{"formula": "Hf-Co-Al-In compound Hf3Co6Al2In", "sg": "Immm", "xc": "HSEsol", "remark": "doubtful", "volume [A^3/atom]": 14.6}
{"formula": "NbTaW2Si2", "sg": "Fmm2", "xc": "PBEsol", "volume [A^3/atom]": 15.0}